Computed values

Calculations on monoclinic VSbO5 (No. 9) with DFT-r2SCAN yield an incompressibility of 39 GPa. Calculations on Zr2MnFe3 (R-3m) (j: 1.1, double counting: fixed, bands: r2scan, kelvin: 600) with r2SCAN+DMFT at 600 K with J = 1.1 eV and a fixed double counting, paramagnetic, with an assumed rate for phonons yield a paramagnetic ρ_DMFT(600 K) of 130 μΩ-cm and a paramagnetic DMFT Seebeck coefficient at 600 K of -4 μV/K. Calculations on hexagonal Hf2Se (No. 194) with r2SCAN, from the optical spectrum yield a plasma frequency of the conduction electrons of 2.23 eV. With DFT-r2SCAN, we obtain for monoclinic MoTa6(112) surface (No. 12) a surface energy γ of 2.6 J/m2. With DFT-r2SCAN, we obtain for Sr3Ga3Ge2TaO14 (P321) a high-frequency dielectric constant ε∞ (r2SCAN) of 3.38. With DFT-r2SCAN, we obtain for monoclinic RuP (No. 14) a heat of formation of -0.6 eV per atom. With DFT-PBEsol, we obtain for LiNbO3-type SnZnO3 (No. 161) a heat of formation of -1.6 eV per atom. With r2SCAN+rVV10, we obtain for monoclinic IrAuTe4 (No. 10) an incompressibility of 44 GPa. With DFT-r2SCAN, we obtain for TbZrPt6 (P4/mmm) a phonon-limited resistivity at 300 K along the most conductive direction (r2SCAN) of 11.15 μΩ-cm. With HSE06+D3, we obtain for monoclinic NbCl4 (No. 12) (temperature: 300) a HSE06 BTE lattice thermal conductivity κL in the best-conducting direction at 300 K of 7.13 W/m-K, a direction-averaged LTC in the isotopically pure limit at 300 K (phonon BTE at the HSE06 level) of 3.00 W/m-K, a four-phonon scattering rate normalized to the total rate for heat-carrying phonons at 300 K (BTE at the HSE06 level) of 18.8 %, a Λ50 at 300 K (phonon BTE, HSE06) of 13.4 nm, a BTE-calculated a-axis lattice thermal conductivity κL at T = 300 K at the HSE06 level of 0.87 W/m-K and a bb component of the lattice thermal conductivity tensor at 300 K (BTE with HSE06 force constants) of 7.13 W/m-K. Calculations on the (21-30) surface of PaZnGa (P63/mmc) with DFT-r2SCAN yield a vacuum work function of 4.0 eV. With Boltzmann equation in the hybrid HSE06, with Mg's mass set to 137.3, we obtain for MgFeCrO4 (Imma) (temperature: 300, mass of: Mg, mass: 137.3) an average phonon linewidth-to-frequency ratio at 300 K from the HSE06 Boltzmann transport equation with the mass of one element altered of 1.11 %, a proportion of lattice thermal conductivity due to interband phonon tunnelling at 300 K (Boltzmann transport, HSE06, modified mass for one element) of 1.53 %, a relative contribution of four-phonon processes to the scattering of heat-carrying modes at 300 K, from the HSE06 Boltzmann transport equation with the atomic mass of one element modified of 2.7 % and a MFP above which phonons carry half of the heat at 300 K (HSE06 Boltzmann transport, mass of one element altered) of 169.7 nm. Calculations on tetragonal VSc3O (No. 123) with DFT-r2SCAN yield a cell volume per atom of 18 A^3/atom. Calculations on La2Hf2O5S2 (I4/mmm) with DFT-r2SCAN yield a ρ of 6.62 g cm⁻³, a ΔE vs. competing phases of -11 meV per atom and an atomization energy per atom of 7.15 eV per atom. With DFT-HSE06, we obtain for tetragonal GaInAg2Se4 (No. 82) a magnetic moment per atom of 0.0 μB per atom. With Boltzmann equation in the hybrid HSE06, we obtain for tetragonal HgAg2GeTe4 (No. 82) an off-diagonal fraction κOD/κL at 300 K from phonon Boltzmann transport at the HSE06 level of 10.00 %, a highest-to-lowest directional ratio of lattice thermal conductivity κl at 300 K obtained by solving the BTE with HSE06 of 1.04, a lattice thermal conductivity along the least conductive direction at 300 K (BTE, HSE06) of 0.77 W/m-K, a HSE06-BTE average phonon linewidth normalized by frequency at 300 K of 5.80 % and an orientation-averaged phonon thermal conductivity at 300 K calculated with the HSE06 hybrid functional of 0.80 W/m-K.